Computed values

compound; case; functional; remark; quadrupole coupling C_Q of ¹⁷O [MHz]; field-gradient asymmetry η
low-density amorphous InGaZnO4 (5.24 g/cm³); "O atom (bonded to 1 In, 1 Ga and 1 Zn; 3.58 Å from the defect) at interstitial H (charge -1; as a hydroxyl; nearest metals Ga at 2.4 Å, Zn at 2.5 Å, Zn at 2.5 Å, In at 2.6 Å and In at 3.1 Å)"; r2SCAN meta-GGA; "such values missed their lab check; a learned potential made the glass; metals trap two of the electrons, and in HSE06 such forms are almost never as stable as charge +1; includes a lasting rearrangement of the glass"; 3.95; 0.44